First-principles data

crystal & space group & method & result \\
\hline
1T-PtS2 & - & r2SCAN+rVV10 & rms displacement along one axis at 0 K (Pt) 0.029 Å; rms displacement along one axis at 0 K (S) 0.046 Å \\
Ni2Mo3O8 & P6_3mc & r2SCAN+U & rms displacement along one axis at 0 K (Ni) 0.040 Å; rms displacement along one axis at 0 K (Mo) 0.030 Å; rms displacement along one axis at 0 K (O) 0.051 Å \\
Sr2SnO4 & P4_2/ncm & r2SCAN meta-GGA & rms displacement along one axis at 0 K (Sr) 0.041 Å; rms displacement along one axis at 0 K (Sn) 0.029 Å; rms displacement along one axis at 0 K (O) 0.062 Å \\
TlAlF4 & C2/c & r2SCAN meta-GGA & rms displacement along one axis at 0 K (Tl) 0.046 Å; rms displacement along one axis at 0 K (Al) 0.044 Å; rms displacement along one axis at 0 K (F) 0.064 Å \\
AgCu2AsTe4 & I-42m & r2SCAN+rVV10 & rms displacement along one axis at 0 K (Ag) 0.051 Å; rms displacement along one axis at 0 K (Cu) 0.053 Å; rms displacement along one axis at 0 K (As) 0.044 Å; rms displacement along one axis at 0 K (Te) 0.042 Å \\
La2W3O12 & C2/c & r2SCAN meta-GGA & rms displacement along one axis at 0 K (La) 0.034 Å; rms displacement along one axis at 0 K (W) 0.031 Å; rms displacement along one axis at 0 K (O) 0.062 Å \\
CaAgScF6 & P42nm & r2SCAN meta-GGA & rms displacement along one axis at 0 K (Ag) 0.051 Å; rms displacement along one axis at 0 K (Ca) 0.051 Å; rms displacement along one axis at 0 K (Sc) 0.046 Å; rms displacement along one axis at 0 K (F) 0.073 Å \\
ZnSc2Se4 & Fd-3m & r2SCAN meta-GGA & rms displacement along one axis at 0 K (Zn) 0.048 Å; rms displacement along one axis at 0 K (Sc) 0.048 Å; rms displacement along one axis at 0 K (Se) 0.042 Å \\
Cu3(OH)2F4 & P2_1/c & r2SCAN meta-GGA & rms displacement along one axis at 0 K (Cu) 0.043 Å; rms displacement along one axis at 0 K (O) 0.055 Å; rms displacement along one axis at 0 K (H) 0.125 Å; rms displacement along one axis at 0 K (F) 0.066 Å \\
ordered Mg0.5Hg0.5SiP2 & I-4 & r2SCAN meta-GGA & rms displacement along one axis at 0 K (Mg) 0.060 Å; rms displacement along one axis at 0 K (Hg) 0.040 Å; rms displacement along one axis at 0 K (Si) 0.048 Å; rms displacement along one axis at 0 K (P) 0.049 Å \\
C4H14F2N2O10P2U2 & P-1 & r2SCAN+rVV10 & rms displacement along one axis at 0 K (F) 0.067 Å \\
Ba3Ru2O9 & R-3c & r2SCAN meta-GGA & rms displacement along one axis at 0 K (Ba) 0.040 Å; rms displacement along one axis at 0 K (Ru) 0.034 Å; rms displacement along one axis at 0 K (O) 0.063 Å \\
CoSnO3 & R3c & r2SCAN+U & rms displacement along one axis at 0 K (Co) 0.040 Å; rms displacement along one axis at 0 K (Sn) 0.029 Å; rms displacement along one axis at 0 K (O) 0.053 Å \\
Ca2MgPd2 & Immm & r2SCAN meta-GGA & rms displacement along one axis at 0 K (Ca) 0.055 Å; rms displacement along one axis at 0 K (Mg) 0.060 Å; rms displacement along one axis at 0 K (Pd) 0.044 Å \\
Ba6SnNb4O18 & R-3m & r2SCAN meta-GGA & rms displacement along one axis at 0 K (Ba) 0.036 Å; rms displacement along one axis at 0 K (Sn) 0.028 Å; rms displacement along one axis at 0 K (Nb) 0.032 Å; rms displacement along one axis at 0 K (O) 0.060 Å \\
Sr2Cu2ZnO2Se2 & I4/mmm & r2SCAN meta-GGA & rms displacement along one axis at 0 K (Sr) 0.041 Å; rms displacement along one axis at 0 K (Cu) 0.060 Å; rms displacement along one axis at 0 K (Zn) 0.045 Å; rms displacement along one axis at 0 K (O) 0.061 Å; rms displacement along one axis at 0 K (Se) 0.043 Å \\
CuFeCr4Se4S4 & F-43m & r2SCAN meta-GGA & rms displacement along one axis at 0 K (Cu) 0.052 Å; rms displacement along one axis at 0 K (Fe) 0.043 Å; rms displacement along one axis at 0 K (Cr) 0.042 Å; rms displacement along one axis at 0 K (Se) 0.040 Å; rms displacement along one axis at 0 K (S) 0.048 Å \\
Rb2Sn(IO3)6 & R-3 & r2SCAN meta-GGA & rms displacement along one axis at 0 K (Rb) 0.051 Å; rms displacement along one axis at 0 K (Sn) 0.034 Å; rms displacement along one axis at 0 K (I) 0.037 Å; rms displacement along one axis at 0 K (O) 0.067 Å \\
ZnAlSbTe & R3m & r2SCAN+rVV10 & rms displacement along one axis at 0 K (Zn) 0.050 Å; rms displacement along one axis at 0 K (Al) 0.054 Å; rms displacement along one axis at 0 K (Sb) 0.039 Å; rms displacement along one axis at 0 K (Te) 0.039 Å \\
K3EuV2O8 & P2_1/m & r2SCAN meta-GGA & rms displacement along one axis at 0 K (K) 0.063 Å; rms displacement along one axis at 0 K (Eu) 0.035 Å; rms displacement along one axis at 0 K (V) 0.040 Å; rms displacement along one axis at 0 K (O) 0.070 Å \\
Na5Co2S4Br & I4mm & r2SCAN meta-GGA & rms displacement along one axis at 0 K (Na) 0.073 Å; rms displacement along one axis at 0 K (Co) 0.047 Å; rms displacement along one axis at 0 K (S) 0.055 Å; rms displacement along one axis at 0 K (Br) 0.057 Å \\
Rb4PbBr6 & R-3c & r2SCAN+rVV10 & rms displacement along one axis at 0 K (Rb) 0.059 Å; rms displacement along one axis at 0 K (Pb) 0.040 Å; rms displacement along one axis at 0 K (Br) 0.057 Å \\
CsMgF3 & Pm-3m & r2SCAN meta-GGA & rms displacement along one axis at 0 K (Cs) 0.037 Å; rms displacement along one axis at 0 K (Mg) 0.053 Å; rms displacement along one axis at 0 K (F) 0.062 Å \\
Cs2HgO2 & I4/mmm & r2SCAN+rVV10 & rms displacement along one axis at 0 K (Cs) 0.047 Å; rms displacement along one axis at 0 K (Hg) 0.042 Å; rms displacement along one axis at 0 K (O) 0.074 Å \\